Computed values

At the r2SCAN+U level, copper cadmium plutonium oxide (CuCdPu2O8) in Cmmm, orthorhombic shows a Bader volume averaged over Cu sites of 9.4 Å^3, a Bader volume averaged over Cd sites of 13.8 Å^3, a Bader volume averaged over Pu sites of 14.3 Å^3 and a Bader volume averaged over O sites of 13.0 Å^3.

At the DFT-r2SCAN level, intermetallic La2MgGa3Al4 in P-4m2, tetragonal shows a Re ε_r at 633 nm wavelength of -0.82 and an ε_2 at 633 nm of 23.

According to DFT-r2SCAN, intermetallic Nd6Pd13Zn4 in Im-3m, cubic has an interband part of Im ε(ω) at a photon energy of 3 eV of 13 and an interband part of Im ε(ω) at a photon energy of 5 eV of 7.1.

According to DFT-r2SCAN, tantalum nickel silicide (TaNi9Si2) in P4/mmm, tetragonal has a (ρλ)_max (worst transport axis) of 75.3 ×10⁻¹⁶ Ω m².

According to r2SCAN+U, cesium vanadium tungsten oxide (Cs2VW3O12) in R-3m, rhombohedral has a magnetization of 0.043 T.

At the r2SCAN+U+rVV10 level, calcium manganese iodide (Ca3MnI8) in R-3m, rhombohedral shows an occupation n_3d per Mn atom of 5.3, a DOS-weighted average of E − E_VBM over occupied Mn 3d states of -3.73 eV, an occupation n_5p per I atom of 5.6 and a DOS-weighted average of E − E_VBM over occupied I 5p states of -1.49 eV.

According to DFT-r2SCAN, intermetallic Ba2Ag3AlSn4 in P-4m2, tetragonal has a partial DOS of Ba 5d states at E_F per eV and Ba atom of 0.40, a partial DOS of Ag 4d states at E_F per eV and Ag atom of 0.085, a partial DOS of Al 3p states at E_F per eV and Al atom of 0.12, a partial DOS of Sn 5s states at E_F per eV and Sn atom of 0.048 and a partial DOS of Sn 5p states at E_F per eV and Sn atom of 0.59.

According to DFT-r2SCAN, mercury zinc sulfide (HgZnS2) in P3m1, trigonal has a valence-band separation E_v1 − E_v2 of 0.00 eV.

According to DFT-r2SCAN, Ba2RhIrO6 in C2/m has a ∂E_g/∂p of -9.2 meV/GPa, a computed band-gap deformation potential dE_g/d ln V of 1.13 eV, a computed hydrostatic deformation potential of the lowest direct gap (dE/d ln V) of 0.63 eV, a log-log slope of magnetic moment versus volume of 0.44 and a K of 123 GPa.

At the DFT-r2SCAN level, yttrium manganese gallium carbide (YMn2Ga2C) in P4/mmm, tetragonal shows a total magnetic moment per atom of 0.00 μB per atom.

At the r2SCAN+rVV10 level, K2S5 in P212121 shows a Bader volume averaged over K sites of 20.8 Å^3 and a Bader volume averaged over S sites of 27.2 Å^3.

According to DFT-r2SCAN, intermetallic Au2AgIn in I4/mmm, tetragonal has an average Bader charge of Au of -0.48 e, an average Bader charge of Ag of 0.15 e and an average Bader charge of In of 0.82 e.

According to r2SCAN+rVV10, Tl2(SH)Br in P21/m has a DOS-weighted average of E − E_VBM over occupied S 3p states of -2.57 eV, an occupation n_4p per Br atom of 5.4 and a DOS-weighted average of E − E_VBM over occupied Br 4p states of -2.00 eV.

At the r2SCAN shifted to the HSE06 gap level, rubidium palladium oxide (RbPd2O3) in R-3m, rhombohedral shows a refractive index extrapolated to infinite wavelength of 2.27, a high-frequency dielectric constant ε_∞ of 5.17, a refractive index at a wavelength of 589 nm of 2.56, a long-wavelength birefringence of 0.447, a birefringence value (Δn) at λ = 589 nm of 0.686 and a direct absorption onset at α = 1 μm⁻¹ of 2.15 eV.

According to DFT-r2SCAN, intermetallic SrMg6In6 in Immm, orthorhombic has a CIE L* of 90, a CIELAB a* (+ red, − green) of 0.00, a CIE b* of -1 and a C* (CIELAB color) of 1.

At the DFT-r2SCAN level, intermetallic Ba5Au4In in P4/mmm, tetragonal shows an interband part of Im ε(ω) at a photon energy of 0.5 eV of 48, an interband part of Im ε(ω) at a photon energy of 0.75 eV of 22, an interband part of Im ε(ω) at a photon energy of 1 eV of 12, an interband part of Im ε(ω) at a photon energy of 1.25 eV of 11, an interband part of Im ε(ω) at a photon energy of 1.5 eV of 10 and an interband part of Im ε(ω) at a photon energy of 2 eV of 7.2.